With dielectric-dependent PBE0, we obtain for amorphous Si$_{0.8}$Sr$_{0.2}$O$_{1.8}$/GaN (remark: a learned potential made the glass) a calculated band-gap energy of the gate insulator of 8.19 eV.
With dielectric-dependent PBE0, we obtain for amorphous Si$_{2}$Y$_{2}$O$_{7}$/GaN (remark: a learned potential made the glass) a calculated band-gap energy of the gate insulator of 7.29 eV.
With dielectric-dependent PBE0, we obtain for amorphous Al$_{0.5}$Zn$_{0.5}$O$_{0.76}$N$_{0.33}$/GaN (remark: a learned potential made the glass) a calculated band-gap energy of the gate insulator of 3.90 eV.
Calculations on amorphous Si$_{0.7}$Lu$_{0.3}$O$_{1.13}$N$_{0.48}$/4H-SiC with dielectric-dependent PBE0 (remark: a learned potential made the glass) yield a calculated band-gap energy of the gate insulator of 6.25 eV.